Calculated properties

We ran optB86b-vdW on bilayer α-In2Se3 with oppositely polarized layers (tetrahedral sides inward) sliding from AcBbA BcCaB into AcBbA CaAbC registry (with -4% biaxial strain applied, stacking notation starts at the bottom, capitals mark anions) (remark: not checked against measurements; a layer's own planes slip at some shifts, so it may keep its form only by symmetry; sensitive to the choice of valence shells) and found that its binding energy between the layers is 19.25 meV/Å² and its τ_max for interlayer sliding is 267 MPa. We ran r2SCAN+rVV10 on a 4-layer stack of BN in Ab Bc Cb Bc stacking (stacking written from the bottom layer up, anion sites capitalized) (remark: not checked against measurements) and found that its layer-layer binding energy per vdW interface is 21.12 meV/Å², its out-of-plane potential difference (top minus bottom, in vacuum) is 120.1 mV and its out-of-plane 2D polarization (positive upward) is 1.063 pC/m. We ran DFT-LDA on a 5-layer stack of WS2 in AbA BcB AbA CaC AbA stacking (sites lettered from the bottom, anions in capitals) (remark: not checked against measurements; the LDA lacks long-range dispersion) and found that its layer-layer binding energy per vdW interface is 12.09 meV/Å². We ran r2SCAN+rVV10 on a 5-layer stack of WSe2 in AbA BcB CbC BcB CbC stacking (sites lettered from the bottom, anions in capitals) (remark: not checked against measurements) and found that its layer-layer binding energy per vdW interface is 22.37 meV/Å², its out-of-plane potential difference (top minus bottom, in vacuum) is -47.6 mV and its out-of-plane 2D polarization (positive upward) is -0.421 pC/m.